Calculated properties

KLi7O4 (space group P-43m) was studied in MACE-MPA-0 (machine-learned potential) (remark: doubtful: the cell and its end members may not have kept one structure), where its mixing energy relative to Li$_2$O and K$_2$O in the Fm-3m structure equals 197.9 meV atom⁻¹.
Within HSE06, K5Li3O4 (space group P-43m) (remark: doubtful: the cell and its end members may not have kept one structure) is found to have a mixing energy relative to Li$_2$O and K$_2$O in the Fm-3m structure of 345.6 meV atom⁻¹.